Simulation summary

Task: estimate the HSE06 result for the (001) surface of La2CrO6 (C2/c) (4.0 Å film).
Answer: electron affinity 2.26 eV

Task: estimate the HSE06 result for the (110) surface of BeSnSb2 (I-42d) (14.9 Å film).
Answer: electron affinity 4.41 eV

Task: estimate the r2SCAN result for the (010) surface of MgPb3S3Se (Cm) (6.1 Å film).
Answer: electron affinity 3.97 eV

Task: estimate the r2SCAN+rVV10 result for the (11-20) surface of TlCdSbBr6 (P312) (3.6 Å film).
Answer: electron affinity 4.27 eV

Task: estimate the r2SCAN result for a (100)-oriented surface of Cl4FeLi (I-4) (11.1 Å film).
Answer: electron affinity 6.40 eV

Q: What does HSE06 give for a (100)-oriented surface of BrHK2O (P21/m) (19.0 Å film)?
A: The electron affinity is 0.78 eV.

Task: estimate the r2SCAN result for a (010)-oriented surface of AsI5Pb4 (C2/m) (8.9 Å film).
Answer: electron affinity 3.72 eV

Task: estimate the PBEsol result for a two-dimensional crystal of S3TeW2 (remark: doubtful).
Answer: electron affinity 4.23 eV

Q: What does r2SCAN give for a (010)-oriented surface of Fe2Nb2O7 (C2/m) (8.1 Å film)?
A: The electron affinity is 4.05 eV.

Q: What does HSE06 give for a sheet of Nb2Mo3S7Se3 (remark: doubtful)?
A: The electron affinity is 5.78 eV.

Q: What does optB86b-vdW give for a (010)-oriented surface of AgInSe2 (Pna21) (8.5 Å film)?
A: The electron affinity is 4.67 eV.

Q: What does PBEsol give for the (010) surface of SrSiO3 (Pna21) (22.5 Å film)?
A: The electron affinity is 1.56 eV.

Q: What does revTPSS give for the (100) surface of TlHfS2Cl (P21/m) (16.0 Å film)?
A: The electron affinity is 4.03 eV.

Q: What does LDA give for the (11-20) surface of RbLi2BiCl6 (R-3) (13.1 Å film) (remark: doubtful: the cells may differ in a second way, such as a distortion that only some of them made, so their differences needn't come from the stated change)?
A: The electron affinity is 3.90 eV.

Task: estimate the SCAN result for a (110)-oriented surface of beta-cristobalite-type GeO2 (I-42d) (9.0 Å film).
Answer: electron affinity 5.67 eV

Task: estimate the HISS+SOC result for a (110)-oriented surface of BNbO4 (F-43m) (8.1 Å film).
Answer: electron affinity 4.97 eV

Q: What does optPBE-vdW give for the (010) surface of PbCuF4 (C2/m) (11.5 Å film)?
A: The electron affinity is 7.21 eV.

Task: estimate the HSE06 result for the (001) surface of BaSiSe3 (C2/m) (10.7 Å film).
Answer: electron affinity 2.32 eV

Q: What does LDA give for a (11-20)-oriented surface of BeHSbSr (P3m1) (16.8 Å film)?
A: The electron affinity is 3.41 eV.

Q: What does r2SCAN+rVV10 give for the (100) surface of Ca2Hf3O8 (C2/m) (15.7 Å film)?
A: The electron affinity is 0.46 eV.

Q: What does PBEsol give for the (11-20) surface of HgZn2S2Se (R3m) (5.9 Å film)?
A: The electron affinity is 4.09 eV.

Task: estimate the PBEsol result for a (010)-oriented surface of N2STi2 (Cmc21) (5.9 Å film).
Answer: electron affinity 3.55 eV

Q: What does HSE06 give for a (001)-oriented surface of AgGaOS (P21/c) (14.6 Å film)?
A: The electron affinity is 4.26 eV.

Q: What does HISS give for a (001)-oriented surface of GeRhTe (Pbca) (11.5 Å film)?
A: The electron affinity is 4.80 eV.